Calculations on an extra C atom in amorphous WN (in one cell, at the highest saddle of the easiest endless path, with nearby atoms W 1.92, N 1.94, W 1.98, W 2.14 Å away) with r2SCAN meta-GGA (remark: a learned potential made the glass) yield a C imaginary frequency, lowest of 3 modes, frozen-host approximation of 261 cm⁻¹, a ν2 of C (fixed host, ν1 ≤ ν2 ≤ ν3) of 468 cm⁻¹ and a ν_max of the three C modes (host fixed) of 925 cm⁻¹.